{"compound": "ZrF4", "space_group": "P42/m", "method": "DFT (r2SCAN)", "total magnetic moment per atom [μB per atom]": 0.00}
{"compound": "YZn2", "space_group": "Imma", "method": "r2SCAN+rVV10", "total magnetic moment per atom [μB per atom]": 0.00}
{"compound": "TaIrGe", "space_group": "I4mm", "method": "DFT (PBE)", "total magnetic moment per atom [μB per atom]": 0.00}
{"compound": "RbKPdTe2", "space_group": "Imm2", "method": "r2SCAN+rVV10", "total magnetic moment per atom [μB per atom]": 0.00}
{"compound": "barium hydroxychloride (Ba(OH)Cl)", "space_group": "P63mc", "method": "r2SCAN+rVV10", "total magnetic moment per atom [μB per atom]": 0.00}
{"compound": "La2C2H", "space_group": "C2/c", "method": "DFT (r2SCAN)", "total magnetic moment per atom [μB per atom]": 0.00}
{"compound": "PbCl4", "space_group": "C2/c", "method": "r2SCAN+rVV10", "total magnetic moment per atom [μB per atom]": 0.00}
{"compound": "Na2PPt", "space_group": "R3m", "method": "DFT (r2SCAN)", "total magnetic moment per atom [μB per atom]": 0.00}
{"compound": "ILuS", "space_group": "Pmmn", "method": "vdW-DF-cx", "total magnetic moment per atom [μB per atom]": 0.00}
{"compound": "OPdTi3", "space_group": "Pm-3m", "method": "DFT (r2SCAN)", "total magnetic moment per atom [μB per atom]": 0.20}
{"compound": "Ga2Rh3Zr", "space_group": "P-3m1", "method": "DFT (r2SCAN)", "total magnetic moment per atom [μB per atom]": 0.00}
{"compound": "Ba2Cd3Bi4", "space_group": "Cmce", "method": "r2SCAN+rVV10", "total magnetic moment per atom [μB per atom]": 0.00}
{"compound": "CInSc2 MAX phase", "method": "DFT (r2SCAN)", "total magnetic moment per atom [μB per atom]": 0.00}
{"compound": "lithium tetrafluoroborate (LiBF4)", "space_group": "Pnma", "method": "DFT (r2SCAN)", "total magnetic moment per atom [μB per atom]": 0.00}
{"compound": "I2O21Zn14", "space_group": "P-3", "method": "DFT (r2SCAN)", "total magnetic moment per atom [μB per atom]": 0.00}
{"compound": "CsTi2Bi2N", "space_group": "P4/mmm", "method": "r2SCAN+rVV10", "total magnetic moment per atom [μB per atom]": 0.00}
{"compound": "half-Heusler PdSbSc", "method": "r2SCAN+rVV10", "total magnetic moment per atom [μB per atom]": 0.00}
{"compound": "UZr2C3", "space_group": "Immm", "method": "DFT (r2SCAN)", "total magnetic moment per atom [μB per atom]": 0.00}
{"compound": "AlPt", "space_group": "P63/mmc", "method": "DFT (r2SCAN)", "total magnetic moment per atom [μB per atom]": 0.00}
{"compound": "As2BCs3", "space_group": "P21/c", "method": "r2SCAN+rVV10", "total magnetic moment per atom [μB per atom]": 0.00}
{"compound": "tetragonal niobium oxyphosphate", "method": "r2SCAN+rVV10", "total magnetic moment per atom [μB per atom]": 0.00}
{"compound": "MoTa2Tc", "space_group": "Fm-3m", "method": "DFT (PBE)", "total magnetic moment per atom [μB per atom]": 0.00}
{"compound": "Cs3S4V", "space_group": "I-43m", "method": "r2SCAN+rVV10", "total magnetic moment per atom [μB per atom]": 0.00}
{"compound": "Pb2Pt3Te2", "space_group": "Pmmn", "method": "r2SCAN+rVV10", "total magnetic moment per atom [μB per atom]": 0.00}
{"compound": "Al2B10LiMg2", "space_group": "P6/mmm", "method": "DFT (r2SCAN)", "total magnetic moment per atom [μB per atom]": 0.00}
{"compound": "HgI3", "space_group": "Pmmn", "method": "r2SCAN+D4", "total magnetic moment per atom [μB per atom]": 0.00}
{"compound": "BiClF2", "space_group": "Cm", "method": "vdW-DF-cx", "total magnetic moment per atom [μB per atom]": 0.00}
{"compound": "zirconium sulfate (Zr(SO4)2)", "space_group": "P-3m1", "method": "DFT (r2SCAN)", "total magnetic moment per atom [μB per atom]": 0.00}
{"compound": "Fe3Sb2Ti2", "space_group": "R3m", "method": "DFT (r2SCAN)", "total magnetic moment per atom [μB per atom]": 0.00}
{"compound": "H2RbS2Tl", "space_group": "I4/m", "method": "hybrid DFT (HSE06)", "total magnetic moment per atom [μB per atom]": 0.00}
{"compound": "CuGeO7Tb3", "space_group": "P63", "method": "r2SCANh", "remark": "4f moments left out", "total magnetic moment per atom [μB per atom]": 0.00}
{"compound": "F6Ge2OTi", "space_group": "C2", "method": "rev-vdW-DF2", "total magnetic moment per atom [μB per atom]": 0.00}